r²SCAN gives the PtZn/Si(111) interface an interface energy of 0.03 J/m². r²SCAN predicts that a film of Cu3Bi on amorphous ZrO2 (remark: a learned potential made the glass) has a work function of the parted electrode of 4.121 eV and a unrelaxed work of separation of 0.249 J/m².